Crystal & Symmetry & Functional & Remark & Hole effective mass m$_h$* harmonically averaged over directions [mₑ] \\
\hline
Mo1 O9 W2 & P$\bar{3}$m1, trigonal & PBE & doubtful & 1.699 \\
Ga5 In1 Te6 & Cm, monoclinic & rev-vdW-DF2 & - & 0.236 \\
Al1 In1 O3 & R32, rhombohedral & PBE & doubtful & 1.867 \\
Na2LiBi3S6 & C2/m & optB88-vdW & doubtful & 0.869 \\